gas-phase dissociative ionization e⁻ + ZrF(NMe2) → Zr(NMe2)⁺ (rearranged) + F + 2 e⁻; B2GP-PLYP-D3(BJ)//ωB97X-D3(BJ) (remark: not checked against measurements; a ground state's spin is unsure); thermochemical threshold Eth(0 K) 12.33 eV
the gas-phase dissociative ionization e⁻ + MgH(OH) → MgH⁺ + OH + 2 e⁻; ωB97M-V//ωB97X-D3(BJ) (remark: not checked against measurements); thermochemical threshold Eth(0 K) 11.63 eV
dissociative electron ionisation of isolated Ti(NCO)4 (products: Ti(NCO)3, NCO⁺, 2 e⁻); ωB97M-V//ωB97X-D3(BJ) (remark: not checked against measurements); thermochemical threshold Eth(0 K) 15.56 eV
loss of H⁻ from HNO on gas-phase electron attachment to leave neutral NO; B2GP-PLYP-D3(BJ)//ωB97X-D3(BJ) (remark: not checked against measurements); thermochemical threshold Eth(0 K) 1.33 eV
dissociative ionization of gaseous C2F5CH=CH2 to CF3CFCHCH2⁺ + F + 2e⁻ by electron impact, parent molecule: 3,3,4,4,4-pentafluoro-1-butene; PBE0-D3(BJ)//ωB97X-D3(BJ); thermochemical threshold Eth(0 K) 12.73 eV
loss of I⁻ from MoOI2 on gas-phase electron attachment to leave neutral MoOI; r2SCAN-D4//ωB97X-D3(BJ) (remark: not checked against measurements); thermochemical threshold Eth(0 K) 0.16 eV
the gas-phase dissociative ionization e⁻ + BiOF → BiF⁺ + O + 2 e⁻; r2SCAN-D4//ωB97X-D3(BJ) (remark: not checked against measurements); thermochemical threshold Eth(0 K) 12.15 eV
electron-impact ion-pair formation from gas-phase AsH2Br giving AsH2⁺ and Br⁻; CCSD(T)//ωB97X-D3(BJ) (remark: not checked against measurements); thermochemical threshold Eth(0 K) 8.62 eV
the gas-phase dissociative electron attachment e⁻ + RhMe3 → RhMe2⁻ + CH3; B2GP-PLYP-D3(BJ)//ωB97X-D3(BJ) (remark: not checked against measurements); thermochemical threshold Eth(0 K) 1.45 eV
gas-phase dissociative electron attachment e⁻ + Nb(NtBu)(OH) → Nb(NtBu)⁻ + OH; PBE0-D3(BJ)//ωB97X-D3(BJ) (remark: not checked against measurements; a ground state's spin is unsure); thermochemical threshold Eth(0 K) 3.93 eV
fragmentation of gaseous GeH2(GeH3) into GeH2 and GeH3⁻ upon electron capture; B2GP-PLYP-D3(BJ)//ωB97X-D3(BJ) (remark: not checked against measurements); thermochemical threshold Eth(0 K) 0.48 eV
the gas-phase ion-pair formation e⁻ + CoCl2(OH2) → CoCl(OH2)⁺ + Cl⁻ + e⁻; PBE0-D3(BJ)//ωB97X-D3(BJ) (remark: not checked against measurements); thermochemical threshold Eth(0 K) 7.73 eV
F-loss channel forming LaCl2⁻ in DEA to gaseous LaFCl2; r2SCAN-D4//ωB97X-D3(BJ) (remark: not checked against measurements); thermochemical threshold Eth(0 K) 5.54 eV
loss of I⁻ from SnI3 on gas-phase electron attachment to leave neutral SnI2; r2SCAN-D4//ωB97X-D3(BJ) (remark: not checked against measurements); thermochemical threshold Eth(0 K) -1.83 eV
gas-phase dissociative ionization e⁻ + PhCHO → Ph⁺ + HCO + 2 e⁻, parent molecule: benzaldehyde; B2GP-PLYP-D3(BJ)//ωB97X-D3(BJ) (remark: this method's mean absolute error is over its lab check's limit); thermochemical threshold Eth(0 K) 12.36 eV
gas-phase ion-pair formation e⁻ + Si(CH2SiMe3)F3 → Si(CH2SiMe3)F2⁺ (rearranged) + F⁻ + e⁻; ωB97M-V//ωB97X-D3(BJ) (remark: not checked against measurements); thermochemical threshold Eth(0 K) 9.11 eV
ionizing electron–InCl2(NH2) collision in the gas phase that yields the InCl2 cation, a neutral NH2 fragment and 2 free electrons; r2SCAN-D4//ωB97X-D3(BJ) (remark: not checked against measurements); thermochemical threshold Eth(0 K) 10.93 eV
ionizing electron–RuF(CO)2 collision in the gas phase that yields the RuF(CO) cation, a neutral CO fragment and 2 free electrons; B2GP-PLYP-D3(BJ)//ωB97X-D3(BJ) (remark: not checked against measurements; a ground state's spin is unsure); thermochemical threshold Eth(0 K) 11.32 eV
the gas-phase dissociative electron attachment e⁻ + NbF5 → NbF4 + F⁻; ωB97M-V//ωB97X-D3(BJ) (remark: not checked against measurements); thermochemical threshold Eth(0 K) 1.90 eV
gas-phase dissociative electron attachment e⁻ + (CF3)2C=CH2 → CF3CCH2⁻ + CF3, parent molecule: hexafluoroisobutene; PBE0-D3(BJ)//ωB97X-D3(BJ) (remark: not checked against measurements); thermochemical threshold Eth(0 K) 2.59 eV
dissociative electron attachment to gas-phase CoCl2(py) yielding Cl⁻ and CoCl(py), py: pyridine; B2GP-PLYP-D3(BJ)//ωB97X-D3(BJ) (remark: not checked against measurements; spin-contaminated); thermochemical threshold Eth(0 K) 0.03 eV
gas-phase dissociative ionization e⁻ + Ir(MeCp)(chd) → Ir(MeCp) + chd⁺ + 2 e⁻, chd: 1,3-cyclohexadiene; ωB97M-V//ωB97X-D3(BJ) (remark: not checked against measurements); thermochemical threshold Eth(0 K) 12.75 eV
F-loss channel forming NbF3⁻ in DEA to gaseous NbF4; B2GP-PLYP-D3(BJ)//ωB97X-D3(BJ) (remark: not checked against measurements; a ground state's spin is unsure); thermochemical threshold Eth(0 K) 4.64 eV
the gas-phase dissociative ionization e⁻ + HfCp2 → HfCp + Cp⁺ + 2 e⁻; r2SCAN-D4//ωB97X-D3(BJ) (remark: not checked against measurements; a ground state's spin is unsure); thermochemical threshold Eth(0 K) 12.85 eV